Simulation summary

Al3InGa2As6 (P1) by LAK (remark: doubtful: it includes the strain energy of another functional's geometry) -> energy of mixing ΔE_mix (reference states: In2GaAs3 and Al2GaAs3, both in space group Cc) 7.185 meV/atom